Calculated properties

At the DFT (PBEsol) level, O_i (q = 0) in AlGa5As5Sb (No. 6) (vs. pure elements, 24 atoms/cell) shows a formation enthalpy of -1.71 eV.